Computed values

Cd1 Ga1 Sb3 Sn1 (Imm2), (013) surface plane by r2SCAN+rVV10 → surface energy 0.51 J m⁻²
Ga3 La3 Ni2 (C2/m), (20$\bar{1}$) surface plane, no spin by r2SCAN meta-GGA → surface energy 0.98 J m⁻²